First-principles data

Li2 Nb1 O6 Ta1 in R3, (0001) biaxial strain, ε = -1%
functional: DFT (PBE)
lattice constant a: 5.137 Å
lattice constant c: 14.04 Å
density: 5.957 g/cm³
mean distance to the nearest neighbour: 1.932 Å
shortest distance from Ta to its first shell of neighbours: 1.910 Å
longest distance from Ta to its first shell of neighbours: 2.112 Å

Ni1 Se2 Zn1 in R-3m, (0001) biaxial strain, ε = -1.6%
functional: PET-OMat-S (machine-learned potential)
lowest optical phonon at the zone centre (negative if imaginary): 69.82 cm⁻¹

F2 N2 Pb1 V1 in Pm
functional: DFT (PBEsol)
density: 6.466 g/cm³
mean distance to the nearest neighbour: 1.965 Å
lattice constant a: 5.083 Å
lattice constant b: 3.156 Å
lattice constant c: 5.190 Å
β of the conventional cell: 90.84 °

Pb1 Se5 Sn4 in I4/mmm
functional: PET-MAD-S 1.6 (machine-learned potential)
volume: 27.9 Å³ per atom

Sc2YN3 in P-3m1, +1% biaxial strain in the (0001) plane
functional: DFT (LDA)
density of states within about 0.2 eV of the Fermi level: 0.030 states/eV per atom

C5 Ge2 Si6 Ta1 in R3m
functional: r2SCAN+rVV10
density of states within about 0.4 eV of the Fermi level: 0.270 states/eV per atom

As1 Ga1 In1 Sb1 in P3m1, +4.5% shear deformation between [0001] and [1-100]
functional: DFT (r2SCAN)
energy relative to the unstrained cell: 4.434 meV/atom
shear stress: 1.103 GPa

Mo1 S9 W2 in Cmmm, at 2 GPa
functional: DFT (PBEsol)
density of states within about 0.4 eV of the Fermi level: 0.585 states/eV per atom

ordered Mg0.5Zn0.5O in R-3m
functional: DFT (LDA)
remark: doubtful: it includes the strain energy of another functional's geometry
energy relative to the P4mm structure: 7.12 meV/atom

PbMn3V4O12 in Im-3, on the lattice of CaMn3V4O12
functional: DFT (PBE)
net moment: 0.95 μB per atom

InAlN2 in R3m, at 1.5 GPa
functional: DFT (PBEsol)
lowest optical phonon at the zone centre (negative if imaginary): 138.0 cm⁻¹

Mg2Bi in P-6m2
functional: DFT (r2SCAN)
volume: 25.9 Å³ per atom

Co2 La1 O6 Y1 in P-3m1
functional: DFT (PBEsol)
remark: not the ground state
density: 5.735 g/cm³
mean distance to the nearest neighbour: 1.956 Å
lattice constant a: 3.717 Å
lattice constant c: 10.69 Å
mean distance from the Co site to its 2 nearest neighbours: 1.774 Å

In2Ga2AlSb5 in Imm2, +1.5% biaxial strain in the (001) plane
functional: PBE+D3(BJ)
mean in-plane stress, positive in tension: 0.959 GPa

Bi1 Zn2 in P6/mmm
functional: PET-OMat-S (machine-learned potential)
volume: 22.5 Å³ per atom

ordered ZrS0.5Se1.5, freestanding sheet
functional: DFT (PBEsol)
remark: doubtful: it includes the strain energy of another functional's geometry
energy of formation: -1.44 eV per atom

Ca2 O6 Te1 Zr1 in C2/m
functional: SevenNet-l3i5 (machine-learned potential)
remark: without LO-TO splitting
top optical phonon: 660 cm⁻¹

Cd1 Mn1 Te2 in P-3m1
functional: DFT (PBE)
density of states within about 0.2 eV of the Fermi level: 0.337 states/eV per atom
mean Fermi velocity: 3.730 10⁵ m/s
largest spin moment on one atom: 4.093 μB

Cs2 La2 O1 Sb2 in Imm2
functional: MACE-MPA-0 (machine-learned potential)
volume: 34.5 Å³ per atom

As2 Cs1 F12 Tl1 in P-1, -3.6% biaxial strain parallel to (001), zero out-of-plane strain
functional: DFT (PBEsol)
energy relative to the unstrained cell: 5.271 meV/atom
mean in-plane stress, positive in tension: -1.640 GPa

Bi in I41/amd
functional: DFT (LDA)
calculated band gap: 0.00 eV
measured: Bi (phase not stated): band gap = 0.8 eV (monolayer, planar honeycomb bonded to SiC(0001), topologically nontrivial gap)

Al1 In2 N3 in P-3m1, at 4 GPa
functional: DFT (PBE)
remark: doubtful
static permittivity: 33.8

Ag2 B1 C2 Ga1 in P-6m2
functional: DFT (PBEsol)
density: 7.222 g/cm³
mean distance to the nearest neighbour: 2.099 Å
lattice constant a: 3.097 Å
lattice constant c: 8.865 Å
mean distance from the Ag site to its 12 nearest neighbours: 2.850 Å

antimony(III) oxide in Fdd2, constrained to the Au2O3 lattice
functional: DFT (PBE)
remark: doubtful
mean distance to the nearest neighbour: 2.011 Å

Al1 Mn2 Sb1 in P21, uniaxially strained by -1% along [001]
functional: DFT (PBE)
lattice constant a: 4.956 Å
lattice constant b: 5.000 Å
lattice constant c: 4.894 Å
density: 7.083 g/cm³
mean distance to the nearest neighbour: 2.529 Å
shortest distance from Al to its first shell of neighbours: 2.507 Å

Fe1 Mn1 Ni9 Pt1 in P4mm
functional: DFT (PBE)
lattice constant a: 3.593 Å
lattice constant c: 10.77 Å
density: 9.960 g/cm³
mean distance to the nearest neighbour: 2.512 Å

4H-zinc sulphide, initial space group P63mc, form 2
functional: PET-OMAD-S (machine-learned potential)
energy relative to the P63mc (form 1) structure: 0.43 meV/atom

orthorhombic magnesium silicon nitride in Pna21, (010) biaxial strain, ε = +1%
functional: MACE-MPA-0 (machine-learned potential)
volume: 11.0 Å³ per atom

Al1 As7 Ga6 in R3m, uniaxially strained by +1.5% along [1-100]
functional: PET-OMAD-S (machine-learned potential)
volume: 22.9 Å³ per atom

hcp lithium metal in P63/mmc, (11-20) biaxial strain, ε = +1.2%
functional: SevenNet-l3i5 (machine-learned potential)
energy relative to the unstrained cell: 0.075 meV/atom
mean in-plane stress, positive in tension: 0.100 GPa

In4SeS3 in Pm
functional: DFT (PBE)
remark: doubtful: it relaxed to a cell whose proportions differ from the given one's by over 8%
energy of formation: -0.51 eV per atom

Cr3 Ni1 O8 Sr1 in R-3m
functional: PBE+U
net moment: 0.61 μB per atom